DFT results

formula, case, theory, remark, ¹¹¹Cd isotropic hyperfine coupling constant [MHz], axial hyperfine parameter b of ¹¹¹Cd (defined by A∥ = a + 2b) [MHz]
beta-Si3N4, "Cd substituting for Si, charge 0, spin 1, about Cs symmetry, nucleus: Cd with 4 N at 2.03 to 2.13 Å, part of the defect, 2.1 Å from the atom with the most spin", DD-PBE0 on HSE06 geometries, the isotropic part lacks core polarization, 128, -7.15